Simulation summary

crystal  space group  case  theory  result
CF2NaO3Y  Pnma, #62  -  r2SCAN  formation energy from the elements -2.95 eV per atom
SScSe  P-1, #2  at 600 K  r2SCAN  50% thermal conductivity accumulation frequency 59 cm-1; 90% thermal conductivity accumulation frequency 209 cm-1
vanadium molybdenum oxide VMoO5  Cm, #8  at 300 K  r²SCAN+U  50% thermal conductivity accumulation frequency 74 cm-1; 90% thermal conductivity accumulation frequency 263 cm-1
yttrium scandium oxide YScO3  P6_3cm, #185  at 600 K  r2SCAN  phonon thermal conductivity (κ_ph) 5.8 W/m-K; isotopically pure κ_ph 5.8 W/m-K; lattice thermal conductivity at a crystallite size of 100 nm 4.2 W/m-K; lattice contribution to the thermal diffusivity 2.0 mm²/s; constant-volume heat capacity 2.90 MJ/(m³ K); heat-capacity-weighted phonon–phonon linewidth in per cent of frequency 3.8